Compound	Space group	Case	Method	Remark	Result
Y211	Immm	-	PBE	doubtful	DOS within ~0.2 eV of E$_F$ 0.101 states/eV per atom
SrMgCuBi$_2$	P3m1	-	PBEsol	-	DOS within ~0.2 eV of E$_F$ 0.444 states/eV per atom
HgPBr	Cm	-	PBE+D3(BJ)	-	DOS within ~0.2 eV of E$_F$ 0.117 states/eV per atom
TaWCO	P3m1	-	PBE	-	DOS within ~0.2 eV of E$_F$ 0.808 states/eV per atom; average Fermi velocity 1.976 10⁵ m/s
Ag2Au	P63/mmc	at 6 GPa	LDA	-	DOS within ~0.2 eV of E$_F$ 0.249 states/eV per atom
TiMo3N4	P-6m2	+1.6% uniaxial strain along [11-20]	MS2	-	DOS within ~0.2 eV of E$_F$ 0.436 states/eV per atom; strain energy per atom 3.863 meV/atom; stress along the uniaxial loading direction (positive for tension) 7.804 GPa
InGaNSb	Pmc2$_1$	-	r²SCAN	-	DOS within ~0.2 eV of E$_F$ 0.096 states/eV per atom
TaSi2C3	P3m1	+0.5% biaxial strain in the (0001) plane	LDA	-	DOS within ~0.2 eV of E$_F$ 0.406 states/eV per atom